First-principles data

GaBAs2 (P3m1) (+1.2% biaxial strain in the (0001) plane) was studied in DFT-r2SCAN, where its lattice parameter a equals 3.720 Å, its lattice parameter c equals 6.163 Å, its density ρ equals 5.178 g/cm3, its mean distance to the closest neighbouring atom equals 2.196 Å, its minimum first-shell coordination distance d$_{min}$ of B equals 2.089 Å and its maximum distance from B to its first-shell neighbors equals 2.246 Å.
Within HISS+SOC, monoclinic ordered Ag$_2$TiSe$_{0.5}$S$_{0.5}$Te$_2$ (Cm, no. 8) is found to have a hole effective mass (harmonic mean over directions) of 0.527 m₀.
Within WC, tetragonal Ag$_2$InBS$_4$ (I$\bar{4}$, no. 82) (under biaxial strain of +3% in the (001) plane) is found to have an E(ε) − E(0) of 7.066 meV/atom and a ⟨σ$_∥$⟩ (tension positive) of 1.916 GPa.
Within HSE12, trigonal Hf$_2$ZrTaN$_4$ (P3m1, no. 156) is found to have a theoretical band gap of 0.00 eV.
Within DFT (LDA), hexagonal NbRh$_2$ (P6$_3$/mmc, no. 194) is found to have an E$_{form}$ of -0.43 eV/atom.
Within DFT (LDA), α-Sn (Fd-3m) (-1% uniaxial strain along [110]) is found to have a near-Fermi-level density of states (DOS, window half-width ≈ 0.2 eV) of 0.087 states/eV per atom.
Within vdW-DF2, cubic Sr$_2$LuFeO$_6$ (Fm$\bar{3}$m, no. 225) (remark: not the ground state) is found to have an E$_{form}$ of -2.84 eV/atom.
Within PET-OMAD-S (machine-learned potential), scheelite-type KTcO$_4$ is found to have a G$_{VRH}$ of 10.68 GPa, an isotropic Young's modulus in the Voigt–Reuss–Hill (VRH) scheme of 27.59 GPa, an elastic stiffness coefficient c$_{11}$ of 33.38 GPa, an elastic stiffness coefficient c$_{12}$ of 15.91 GPa, an elastic stiffness coefficient c$_{13}$ of 16.20 GPa and an elastic stiffness coefficient c$_{33}$ of 34.93 GPa.